{"compound": "α-cristobalite SiO₂(101) slab bearing 4.9 single silanols (≡Si-OH) per square nanometer of surface", "system": "band of the Si-O stretch of OH bonded to Si (mixed with the bend of OH bonded to Si; the lower in wavenumber of 2 such; one mode per cell) at the reacting site after the step O-HfCl2(OH)* + H2O → O-HfCl(OH)2* + HCl (earlier: HfCl4 binds at O-H and loses Cl as HCl, then H2O replaces the grafted group's Cl with OH, releasing HCl), simulation cell of 1.6 nm²", "method": "r²SCAN+rVV10", "remark": "such values missed their lab check in r2SCAN+rVV10; the product may have lower forms", "harmonic wavenumber [cm⁻¹]": 934}
{"compound": "amorphous InGaZnO4 with 6.9 OH per nm²", "system": "band of the Ga-O stretch of OH bonded to Ga (the lower in wavenumber of 2 such; one mode per cell) at the reacting site before the step O-H* + Si(OEt)4 → O-Si(OEt)3* + EtOH, 1.2 nm² cell", "method": "r²SCAN+rVV10", "remark": "such values missed their lab check in r2SCAN+rVV10; one small patch, and a learned potential made the glass", "harmonic wavenumber [cm⁻¹]": 627}
{"compound": "hydroxylated (-111) face of monoclinic-phase HfO₂ with singly coordinated OH at 2.3 nm⁻² and bridging OH at 2.3 nm⁻²", "system": "band of the Mo-O stretch of O bonded to Mo (the lower in wavenumber of 2 such; one mode per cell) at the reacting site after the step O-H* + MoOCl4 → O-MoOCl3* + HCl, simulation cell of 1.3 nm²", "method": "rev-vdW-DF2", "remark": "such values missed their lab check in r2SCAN+rVV10; other bonds also changed, which the equation doesn't show; the product may have lower forms", "harmonic wavenumber [cm⁻¹]": 902}
{"compound": "wurtzite gallium nitride", "space_group": "P6₃mc", "system": "F–O complex (Fᵢ–O_N), charge 0, Cs symmetry, local vibrational mode: the 4th highest of 5, in a phonon gap", "method": "r²SCAN", "remark": "its lab check passed, but had no case like this", "harmonic wavenumber [cm⁻¹]": 433, "ω_harm (¹⁶O→¹⁸O at defect O) [cm⁻¹]": 413}
{"compound": "clean, adatom-reconstructed silicon(111)-2×2 surface", "system": "band of the bend of SiH bonded to two Cl and Si (the lower in wavenumber of 2 such; one mode per cell) at the reacting site after the step SiH2Cl2(g) → SiHCl2* + H* (at an adatom and the nearest rest atom (bare Si and bare Si)), simulation cell of 1.5 nm²", "method": "r²SCAN+rVV10", "remark": "the product may have lower forms", "harmonic wavenumber [cm⁻¹]": 728, "harmonic wavenumber after deuteration (H → D) [cm⁻¹]": 575}
{"compound": "NH₂/NH-terminated β-Si₃N₄(0001) (6.0 NH₂ nm⁻², 6.0 NH nm⁻²)", "system": "band of the symmetric Si-N stretch of NH bonded to two Si (mixed with the motion of the slab's own bonds; one mode per cell) at the reacting site after the step N-H* + SiCl4 → N-SiCl3* + HCl, simulation cell of 1.5 nm²", "method": "r²SCAN+rVV10", "remark": "such values missed their lab check in r2SCAN+rVV10; the product may have lower forms; less sure, as it couples to atoms that were held", "harmonic wavenumber [cm⁻¹]": 769, "harmonic wavenumber after deuteration (H → D) [cm⁻¹]": 756}
{"compound": "clean Ru(0001)", "system": "band of the wag of H bonded to B and Ru (the lower in wavenumber of 2 such; one mode per cell) at the reacting site after the step BH3 → BH2* + H*, simulation cell of 1.0 nm²", "method": "rev-vdW-DF2", "remark": "such values missed their lab check in r2SCAN+rVV10; the product may have lower forms", "harmonic wavenumber [cm⁻¹]": 505}
{"compound": "ZrO₂(-111) (monoclinic, clean surface)", "system": "band of the Hf-Cl stretch of Cl bonded to Hf (one mode per cell) at the reacting site after the step HfCl3* → HfCl2* + Cl* (earlier: HfCl4 dissociates at its bond to Cl), simulation cell of 1.3 nm²", "method": "rev-vdW-DF2", "remark": "such values missed their lab check in r2SCAN+rVV10; the product may have lower forms; less sure, as it couples to atoms that were held", "harmonic wavenumber [cm⁻¹]": 380}
{"compound": "C-type yttria", "system": "H–Hf complex (Hᵢ–Hf_Y), charge 0, C1 symmetry, local vibrational mode: the highest of 3", "method": "PBEsol at r²SCAN's lattice", "harmonic wavenumber [cm⁻¹]": 1112}